Simulation summary

With HSE, we obtain for HfMoSi$_{3}$C$_{5}$ (P3m1) a computed band gap E$_{g}$ of 0.00 eV.

Calculations on Y$_{2}$Ga$_{4}$ScAlN$_{8}$ (Amm2) (-3% uniaxial strain along [001]) with DD-r²SCANH yield a strong-absorption onset (α = 10 μm⁻¹) of 4.298 eV, a power reflection coefficient at 589 nm of 17.16 %, a 589 nm refractive index of 2.414, an imaginary part of the refractive index at 589 nm of 0.000, a 193 nm refractive index of 2.938 and an imaginary part of the refractive index at 193 nm of 1.520.

With HSE, we obtain for PbAg$_{2}$C$_{2}$O$_{6}$ (P$\bar{3}$) a computed E$_{g}$^dir of 4.482 eV.

Calculations on Zn$_{2}$SiO$_{4}$-II (-3% uniaxial strain along [001], other dimensions held) with TPSS (remark: doubtful) yield a direction-averaged hole mass m$_{h}$ (harmonic mean) of 2.566 m_0.

With r²SCAN, we obtain for K2Zn2STeSe (Cm, no. 8) a computed band gap E$_{g}$ of 2.15 eV.

With HSE06+D3, we obtain for HfZr$_{2}$S$_{5}$Te (P1) (-1% biaxial strain in the (001) plane) an a-axis lattice constant of 6.337 Å, a cell length b of 6.338 Å, a cell length c of 7.323 Å, a calculated density of 4.880 g/cm^3, an average distance from each atom to its closest neighbor of 2.568 Å and a minimum first-shell coordination distance d$_{min}$ of Hf of 2.517 Å.

Calculations on Ti$_{2}$Se (P6$_{3}$/mmc) with GGA-PBEsol yield a B$_{0}$ of 122 GPa.

Calculations on a sheet of FeCl2 with GGA-PBEsol yield an E$_{vac}$ − E$_{F}$ of 5.33 eV.